CH2NCH adsorbed on the (010) surface of NiSi with mixed Ni/Si termination (lattice parameters b < a < c) by rev-vdW-DF2 => shortest C–Si bond length between adsorbate and surface 1.90 angstrom, shortest C–Ni bond length between adsorbate and surface 2.18 angstrom, shortest N–Si bond length between adsorbate and surface 1.81 angstrom, carbon–hydrogen bond length in the adsorbate 1.10 angstrom, longest C-N bond length in the adsorbate 1.46 angstrom
CH2OH adsorbed on the (111) facet of NiSi2 with Si as the terminating layer by rev-vdW-DF2 => shortest C–Si bond length between adsorbate and surface 1.93 angstrom, longest C-H bond length in the adsorbate 1.11 angstrom, carbon–oxygen bond length in the adsorbate 1.42 angstrom, oxygen–hydrogen bond length in the adsorbate 0.98 angstrom
CH3CHCH3 adsorbed on the Co/Si termination of CoSi(100) by rev-vdW-DF2 => shortest C–Si bond length between adsorbate and surface 1.96 angstrom, shortest H–Co bond length between adsorbate and surface 1.83 angstrom, intramolecular C–C bond length of the adsorbed species 1.53 angstrom, carbon–hydrogen bond length in the adsorbate 1.16 angstrom
CO/PtSi(011), Si-terminated, axes b < a < c by rev-vdW-DF2 => shortest C–Si bond length between adsorbate and surface 1.84 angstrom, carbon–oxygen bond length in the adsorbate 1.15 angstrom
CH3CH(CH2)O adsorbate on a Si/Ti-terminated (131) slab of C54-type TiSi2 (bulk axes a < b < c) by rev-vdW-DF2 => shortest C–Si bond length between adsorbate and surface 1.96 angstrom, shortest C–Ti bond length between adsorbate and surface 2.62 angstrom, shortest H–Ti bond length between adsorbate and surface 2.11 angstrom, shortest O–Ti bond length between adsorbate and surface 1.82 angstrom, maximum C-C bond length within the adsorbate 1.54 angstrom, carbon–oxygen bond length in the adsorbate 1.41 angstrom
CNH2 on the Ru/Si-terminated CsCl-type RuSi(110) surface by rev-vdW-DF2 => shortest C–Si bond length between adsorbate and surface 1.84 angstrom, shortest C–Ru bond length between adsorbate and surface 2.02 angstrom, shortest N–Ru bond length between adsorbate and surface 2.28 angstrom, carbon–nitrogen bond length in the adsorbate 1.39 angstrom, nitrogen–hydrogen bond length in the adsorbate 1.02 angstrom
CH2C(C)CH2 adsorbed on Si-terminated tetragonal MoSi2(112) by rev-vdW-DF2 => shortest C–Si bond length between adsorbate and surface 1.86 angstrom, shortest C–Mo bond length between adsorbate and surface 2.29 angstrom, maximum C-C bond length within the adsorbate 1.52 angstrom, longest C-H bond length in the adsorbate 1.11 angstrom
CH adsorbed on Si-terminated ZrSi2(021) (axes c < a < b) by rev-vdW-DF2 => shortest C–Si bond length between adsorbate and surface 1.88 angstrom, shortest C–Zr bond length between adsorbate and surface 2.51 angstrom, carbon–hydrogen bond length in the adsorbate 1.10 angstrom